Simulation summary

compound, case, method, remark, energy of the equally strained crystal that it was cut from relative to the bulk monoclinic (P21/c) phase without strain [meV per cation]
a free-standing (110) film of 6 cation layers cut from tetragonal (P42/nmc) Hf0.5Zr0.5O2, "indexed on a 3.6 × 3.6 × 5.2 Å cell, Hf and Zr in alternate planes, at +1.5% biaxial strain, bare, held to its symmetry", r²SCAN+rVV10, not checked against measurements, 114.6
nonpolar o-phase (Pbcn) ZrO2 (100) film with 6 layers of metal ions and vacuum on both sides, "indexed on a 5.0 × 5.6 × 5.2 Å cell, at +1.5% biaxial strain, bare", r²SCAN on r²SCAN+rVV10 geometries, not checked against measurements, 122.3
unsupported (010) nanosheet comprising 6 cationic layers of orthorhombic Pca21-HfO2, "polar axis c, at +3% biaxial strain, bare", one-shot HSE06 on r²SCAN+rVV10 orbitals and geometries, not checked against measurements, 135.9